Simulation summary

Q: What does HISS+SOC give for ordered LaAs0.5Sb0.5(110) (P4/mmm) (9.4-Å-thick slab) (remark: doubtful: the gap is so narrow that the bands may be crossed or inverted)?
A: The calculated band gap is 0.1 eV.

Task: estimate the SevenNet-l3i5 (machine-learned potential) result for ordered Ba0.5Sr0.25Ca0.25 (R3m).
Answer: isotropic shear modulus μ (Hill approximation) 5.88 GPa, polycrystalline Young's modulus (Hill) 14.52 GPa, single-crystal elastic constant C11 16.71 GPa, single-crystal elastic constant C12 6.19 GPa, single-crystal elastic constant C13 3.59 GPa and single-crystal elastic constant C33 21.91 GPa

Q: What does MS1 give for In2GaNSb2(11-20) (P3m1) (10.3-Å-thick slab) (remark: doubtful: it includes the strain energy of another functional's geometry)?
A: The E_surf is 0.1 J/m2.

Task: estimate the PBEsol result for Na_Pd in CsCl-type MnPd (sublattice concentration 1/16) (remark: doubtful: the result may have an error that comes from the set-up or the analysis).
Answer: maximum spin magnetic moment on a single atom 3.869 μB

Q: What does WC give for Zr3FeCo2Ga3 (P-62m)?
A: The N(E) within ~0.4 eV of EF is 0.793 states/eV per atom, the spin polarization near the Fermi level is -8.03 % and the maximum spin magnetic moment on a single atom is 0.881 μB.

Q: What does HISS give for a (001) film of Ba2CuP2O8 (about 13 Å thick, with Se for the outermost O)?
A: The magnetic moment is 0.1 μ_B/atom.

Q: What does PBEsol give for the (100) surface of CoGaGe (P4/nmm) (3.9 Å film)?
A: The average nearest-neighbour interatomic distance is 2.367 Å, the film thickness t from the outermost nuclear positions is 2.409 Å and the shortest nearest-neighbor distance is 2.350 Å.

Task: estimate the DD-RSH-CAM result for GaAl3B4N8 (Cm).
Answer: calculated width of the largest electronic gap close to EF 6.273 eV and calculated E_gap (HOMO-LUMO) 6.273 eV

Q: What does r2SCAN give for V_W[0] (site 3 of 3) in TaW7 (P-4m2) (32-atom supercell)?
A: The N(E) within ~0.4 eV of EF is 0.552 states/eV per atom.

Q: What does HSE06 give for Se_i[0] in ordered Hg0.5Zn0.5Se (Pmn21) (32-atom supercell)?
A: The calculated width of the largest electronic gap close to EF is 0.811 eV and the calculated E_gap (HOMO-LUMO) is 0.811 eV.

Task: estimate the r2SCAN result for Nb2Sn3(001) (Cmce) (14.2-Å-thick slab).
Answer: E_surf 1.4 J/m2

Measurements on Pd4Te (primitive cubic) find a density of 11.4 g/cm³ (pycnometry).
Task: estimate the r2SCAN result for Pd4Te (P-421c).
Answer: mass per unit volume 10.71 g/cm^3, average nearest-neighbour interatomic distance 2.596 Å, length of lattice vector a 5.453 Å, cell parameter along the c axis 5.773 Å and average nearest-neighbor distance around Te (CN = 8) 2.600 Å

Q: What does HSE06 give for MgPt8(110) (I4/mmm) (17.6-Å-thick slab)?
A: The workfunction is 5.5 eV.

Task: estimate the r²SCAN+SOC result for ordered LaTe0.75S0.25 (R-3m).
Answer: N(E) within ~0.4 eV of EF 0.614 states/eV per atom

Task: estimate the PBEsol result for TiMn2Pt3(010) (Cmmm) (17.7-Å-thick slab) (remark: not the ground state).
Answer: average nearest-neighbour interatomic distance 2.651 Å, film thickness t from the outermost nuclear positions 16.16 Å and shortest nearest-neighbor distance 2.611 Å

Task: estimate the HSE06 result for CaLaRh4In2(11-20) (P-6m2) (9.1-Å-thick slab).
Answer: calculated band gap 0.0 eV